Computed values

Q: What does r2SCAN+U give for orthorhombic CuCoF3 (Pmn21)?
A: The density is 4.84 g/cm³ and the energy above competing phases is 110 meV/atom.

Task: estimate the r²SCAN result for monoclinic In2Al3N5 (C2).
Answer: volume 12 Å³ per atom